Q: What does HSE06 give for O_As–Te_As in zinc-blende gallium(III) arsenide (F-43m) (charge +1, spin 1/2, about C1 symmetry, nucleus: As with 4 Ga at 2.44 to 2.46 Å, 2.46 Å from the atom with the most spin) (remark: this charge is never the stable one; the isotropic part lacks core polarization; in a test radical the isotropic part was over 25% off the all-electron value)?
A: The ⁷⁵As isotropic hyperfine coupling constant a_iso is 84.3 MHz and the ⁷⁵As dipolar hyperfine coupling A_dip (A∥ = A_iso + 2A_dip) is 14.8 MHz.

Task: estimate the DD-PBE0 on HSE06 geometries result for As_N–Mn_Ga in α-gallium(III) nitride (charge +2, spin 1, about C3v symmetry, nucleus: As with 1 Mn at 2.23 Å and 3 Ga at 2.32 Å, part of the defect, 2.23 Å from the atom with the most spin) (remark: the isotropic part lacks core polarization).
Answer: ⁷⁵As isotropic hyperfine coupling constant a_iso -17.1 MHz and ⁷⁵As dipolar hyperfine coupling A_dip (A∥ = A_iso + 2A_dip) -23.0 MHz

Q: What does HSE06 give for As_Ga in beta-gallia (charge +1, spin 1/2, on the Ga site with 4 O at a mean 1.84 Å, about Cs symmetry, nucleus: As with 4 O at 1.77 to 1.92 Å, part of the defect and with the most spin) (remark: this charge is never the stable one; the isotropic part lacks core polarization; in a test radical the isotropic part was over 25% off the all-electron value)?
A: The ⁷⁵As isotropic hyperfine coupling constant a_iso is 4795 MHz and the ⁷⁵As dipolar hyperfine coupling A_dip (A∥ = A_iso + 2A_dip) is 60.0 MHz.

Task: estimate the DD-PBE0 on HSE06 geometries result for As_O in bixbyite indium sesquioxide (Ia-3) (charge +2, spin 1/2, about C1 symmetry, nucleus: As with 1 O at 1.79 Å and 3 In at 2.43 to 2.76 Å, part of the defect and with the most spin) (remark: this charge is never the stable one; the isotropic part lacks core polarization).
Answer: ⁷⁵As isotropic hyperfine coupling constant a_iso -53.5 MHz and ⁷⁵As dipolar hyperfine coupling A_dip (A∥ = A_iso + 2A_dip) 224 MHz